{"compound": "aluminum monotelluride (AlTe)", "space_group": "R-3m", "system": "(0001) plane strained biaxially by +0.75%", "method": "r²SCAN+D3(BJ)", "a-axis length [angstrom]": 4.122, "volumetric mass density [g/cm³]": 4.053, "mean nearest-neighbor separation [angstrom]": 2.611, "minimum first-shell distance around Al [angstrom]": 2.539, "distance from aluminum to the furthest atom in its first coordination sphere [angstrom]": 2.683}
{"compound": "Ta6CN5", "space_group": "Amm2", "method": "r2SCAN", "a-axis length [angstrom]": 5.822, "lattice parameter b [angstrom]": 9.092, "cell length c [angstrom]": 5.204, "volumetric mass density [g/cm³]": 14.08, "mean nearest-neighbor separation [angstrom]": 2.081}
{"compound": "BiAgCaSr", "space_group": "F-43m", "method": "r2SCAN", "a-axis length [angstrom]": 7.841, "volumetric mass density [g/cm³]": 6.124, "mean nearest-neighbor separation [angstrom]": 3.395}
{"compound": "strontium hexafluorogermanate (SrGeF6)", "space_group": "Fm-3m", "system": "(111) plane strained biaxially by +1.2%", "method": "r2SCAN", "a-axis length [angstrom]": 8.425, "volumetric mass density [g/cm³]": 3.048, "mean nearest-neighbor separation [angstrom]": 1.877, "minimum first-shell distance around F [angstrom]": 1.800, "distance from fluorine to the furthest atom in its first coordination sphere [angstrom]": 1.800, "relative change in the (111) interplanar spacing [%]": -1.940}